Computed values

RhAl₃S₆ (R3̄), (112̄0) facet, d_slab = 12.0 Å
functional: mBEEF
remark: doubtful: it includes the strain energy of another functional's geometry
surface energy σ: 0.56 J/m^2